Calculated properties

Within r2SCAN, interstitial Zn in Sn2GeSi (space group I-42d) (remark: may include the filling of a band) is found to have a binding energy of a single interstitial Zn atom of -1.73 eV and a single-Zn insertion potential of -0.86 V.
The point defect $\mathrm{Zn_{i}}$ in intermetallic TaW (space group Fd$\bar{3}$m) was studied in r2SCAN (remark: sensitive to the k-mesh), where its binding energy of a single interstitial Zn atom equals -6.76 eV and its single-Zn insertion potential equals -3.38 V.
Within r2SCAN, the point defect $\mathrm{Zn_{i}}$ in hafnium aluminum carbide Hf$_{2}$Al$_{4}$C$_{5}$ (space group R$\bar{3}$m) (remark: with one Al atom pushed out of its site, with the framework broken) is found to have a binding energy of a single interstitial Zn atom of -1.49 eV.
The point defect $\mathrm{Zn_{i}}$ in niobium aluminum carbide Nb$_{3}$AlC$_{2}$ (space group P6$_{3}$/mmc) was studied in r2SCAN, where its binding energy of a single interstitial Zn atom equals -1.12 eV, its single-Zn insertion potential equals -0.56 V, its relaxation volume of one Zn interstitial equals 8.0 Å³ and its change in the cell's net magnetic moment due to a single zinc interstitial equals 0.00 Bohr magnetons.
Within r2SCAN, the point defect $\mathrm{Zn_{i}}$ in NiAs-type AlP is found to have a binding energy of a single interstitial Zn atom of -1.29 eV, a single-Zn insertion potential of -0.64 V, a relaxation volume of one Zn interstitial of 21.9 Å³ and a change in the cell's net magnetic moment due to a single zinc interstitial of 0.00 Bohr magnetons.
Within r2SCAN, interstitial Zn in epsilon-Cu3Sn (space group Pmmn) (remark: with the framework broken) is found to have a binding energy of a single interstitial Zn atom of -1.88 eV.
Within r2SCAN, the point defect $\mathrm{Zn_{i}}$ in tantalum gallium nitride Ta$_{3}$Ga$_{2}$N (space group P4$_{1}$32) (remark: with the framework broken) is found to have a binding energy of a single interstitial Zn atom of -5.28 eV.
The point defect $\mathrm{Zn_{i}}$ in intermetallic HfPd$_{6}$Sn (space group P4/mmm) was studied in r2SCAN, where its binding energy of a single interstitial Zn atom equals -2.46 eV, its single-Zn insertion potential equals -1.23 V, its relaxation volume of one Zn interstitial equals 22.8 Å³ and its change in the cell's net magnetic moment due to a single zinc interstitial equals 0.00 Bohr magnetons.